Simulation summary

Q: What does DFT (PBEsol) give for a neutral vacancy on the iridium sublattice in cubic Sr2Ir2O7 (space group Fd-3m) (cell size N_atoms = 44)?
A: The density of states N(E) averaged over approximately E_F ± 0.4 eV is 0.708 states/eV per atom, the spin polarization near the Fermi level is 10.95 %, the total spin moment m_s of the cell is 4.066 μB and the largest local magnetic moment (spin contribution) is 0.415 μB.

Task: estimate the DFT-LDA result for indium at the copper position in eta-carbide-type Ti4Cu2O (1 out of 8).
Answer: density of states N(E) averaged over approximately E_F ± 0.4 eV 0.923 states/eV per atom, total spin moment m_s of the cell 0.010 μB and largest local magnetic moment (spin contribution) 0.001 μB

Q: What does DFT (PBEsol) give for copper at the gold position in hexagonal Ti3Co2Au3 (space group P-62m) (1 out of 9)?
A: The density of states N(E) averaged over approximately E_F ± 0.4 eV is 0.720 states/eV per atom.

Q: What does r2SCAN+D3(BJ) give for tetragonal Ca2Pt3AgGe4 (space group P-4m2)?
A: The density of states N(E) averaged over approximately E_F ± 0.4 eV is 0.410 states/eV per atom.

Q: What does HSEsol give for gallium at the zinc position in tetragonal Ba4ZnIn2 (space group I4/mmm) (1 out of 4)?
A: The density of states N(E) averaged over approximately E_F ± 0.4 eV is 0.745 states/eV per atom.

Task: estimate the BEEF-vdW result for tetragonal Pd5SnGe (space group P4/mmm).
Answer: density of states N(E) averaged over approximately E_F ± 0.4 eV 0.223 states/eV per atom

Q: What does N12 give for zirconium at the titanium position in orthorhombic Ti2Zn5Sn (space group Pbam) (1 out of 8)?
A: The density of states N(E) averaged over approximately E_F ± 0.4 eV is 0.454 states/eV per atom.

Task: estimate the DFT-LDA result for gallium at the copper position in rhombohedral LaCuO3 (1 out of 8).
Answer: density of states N(E) averaged over approximately E_F ± 0.4 eV 0.271 states/eV per atom

Task: estimate the r2SCAN meta-GGA result for Ni substituting for Co in MnRhCoSi (space group F-43m) (1 in 8).
Answer: density of states N(E) averaged over approximately E_F ± 0.4 eV 0.240 states/eV per atom, spin polarization near the Fermi level 79.30 %, total spin moment m_s of the cell 41 μB and largest local magnetic moment (spin contribution) 3.601 μB

Q: What does r2SCAN meta-GGA give for TaNbCr3Co (space group P2/m)?
A: The density of states N(E) averaged over approximately E_F ± 0.4 eV is 0.832 states/eV per atom, the spin polarization near the Fermi level is -6.26 % and the largest local magnetic moment (spin contribution) is 1.621 μB.

Q: What does DFT (PBEsol) give for tetragonal YPd5Te (space group P4/mmm)?
A: The density of states N(E) averaged over approximately E_F ± 0.4 eV is 0.358 states/eV per atom.

Q: What does SOGGA11 give for a neutral vacancy on the zinc sublattice (site 1 of 3) in orthorhombic Pt2Cu3Zn3 (space group Pmmm) (cell size N_atoms = 32)?
A: The density of states N(E) averaged over approximately E_F ± 0.4 eV is 0.273 states/eV per atom.

Q: What does optB88-vdW give for cadmium at the zinc position (next to 4 Hf, 4 Y and 3 Zn) in rhombohedral Y2Hf3Zn2 (space group R3m) (1 out of 8)?
A: The density of states N(E) averaged over approximately E_F ± 0.4 eV is 0.740 states/eV per atom.

Q: What does AM05 give for cubic TaAlCo4 (space group F-43m)?
A: The density of states N(E) averaged over approximately E_F ± 0.4 eV is 1.273 states/eV per atom.

Task: estimate the r2SCAN meta-GGA result for silicon at the germanium position (9-fold site) in orthorhombic Y5Ge6 (space group Cmmm) (1 out of 18).
Answer: density of states N(E) averaged over approximately E_F ± 0.4 eV 0.414 states/eV per atom

Task: estimate the BEEF-vdW result for tetragonal CoPtNi3Al5 (space group P4mm).
Answer: density of states N(E) averaged over approximately E_F ± 0.4 eV 0.461 states/eV per atom

Q: What does optB88-vdW give for HfNbSn2S8 (space group P3m1)?
A: The density of states N(E) averaged over approximately E_F ± 0.4 eV is 0.208 states/eV per atom.

Q: What does HSE06 hybrid DFT give for monoclinic AgSbS3 (space group C2/m)?
A: The density of states N(E) averaged over approximately E_F ± 0.4 eV is 0.338 states/eV per atom.

Task: estimate the optPBE-vdW result for Pt2Ag (space group I4/mmm).
Answer: density of states N(E) averaged over approximately E_F ± 0.4 eV 1.103 states/eV per atom

Q: What does DFT-LDA give for lead at the palladium position in MoSi2-type Ti2Pd (space group I4/mmm) (1 out of 9)?
A: The density of states N(E) averaged over approximately E_F ± 0.4 eV is 0.879 states/eV per atom.

Q: What does rVV10 give for a neutral tellurium interstitial in trigonal ordered NbWS0.5Te3.5 (space group P3m1) (cell size N_atoms = 36) (remark: doubtful: the cell, or its vacuum, may be too small for this result)?
A: The density of states N(E) averaged over approximately E_F ± 0.4 eV is 0.481 states/eV per atom.

Q: What does r2SCAN+SOC give for tetragonal Pt2Si (remark: doubtful)?
A: The density of states N(E) averaged over approximately E_F ± 0.4 eV is 0.276 states/eV per atom.

Q: What does r2SCAN+D3(BJ)-ATM give for silicon at the gallium position in rhombohedral Sc2Cu3Ga (space group R-3m) (1 out of 4)?
A: The density of states N(E) averaged over approximately E_F ± 0.4 eV is 0.658 states/eV per atom.

Task: estimate the HSE06 hybrid DFT result for mercury at the gallium position in tetragonal Y2ScGa2 (space group P4/mbm) (1 out of 12).
Answer: density of states N(E) averaged over approximately E_F ± 0.4 eV 0.659 states/eV per atom

Q: What does HISS give for a neutral vacancy on the tantalum sublattice (site 2 of 3) in trigonal Ta10Ga6C (space group P-31m) (cell size N_atoms = 34)?
A: The density of states N(E) averaged over approximately E_F ± 0.4 eV is 0.340 states/eV per atom.

Q: What does DFT-LDA give for iron at the cobalt position in trigonal TiCo2P2 (space group P-3m1) (x_Fe = 8.33%)?
A: The density of states N(E) averaged over approximately E_F ± 0.4 eV is 0.765 states/eV per atom.

Task: estimate the HSE06 hybrid DFT result for tetragonal SrMg6Al2 (space group P4/mmm).
Answer: density of states N(E) averaged over approximately E_F ± 0.4 eV 0.382 states/eV per atom

Task: estimate the HSE06 hybrid DFT result for fluorine at the nitrogen position in NbO-type MoN (1 out of 12).
Answer: density of states N(E) averaged over approximately E_F ± 0.4 eV 0.313 states/eV per atom

Q: What does r2SCAN meta-GGA give for monoclinic ordered Bi3Sb2Se0.5S0.5 (space group C2/m)?
A: The density of states N(E) averaged over approximately E_F ± 0.4 eV is 0.465 states/eV per atom, the G_H is 16.04 GPa, the aggregate Young's modulus Y (VRH) is 44.04 GPa, the Poisson's ratio ν_H in the Hill approximation is 0.373, the longitudinal sound velocity v_l (polycrystalline) is 3.064 km/s and the shear sound speed (polycrystalline) is 1.380 km/s.

Task: estimate the rVV10 result for a neutral sulfur interstitial in monoclinic Pt3S2Se2Te2 (space group Cm) (cell size N_atoms = 36) (remark: doubtful: it relaxed to a cell whose proportions differ from the given one's by over 8%).
Answer: density of states N(E) averaged over approximately E_F ± 0.4 eV 0.313 states/eV per atom

Q: What does DFT (PBEsol) give for titanium at the niobium position (next to 8 Nb) in cubic Nb3Ru (space group Fm-3m) (1 out of 24)?
A: The density of states N(E) averaged over approximately E_F ± 0.4 eV is 0.636 states/eV per atom.

Q: What does vdW-DF-cx give for a neutral vacancy on the copper sublattice (site 3 of 3) in tetragonal Ca2Cu4GaSi3 (space group P-4m2) (cell size N_atoms = 30)?
A: The density of states N(E) averaged over approximately E_F ± 0.4 eV is 0.392 states/eV per atom.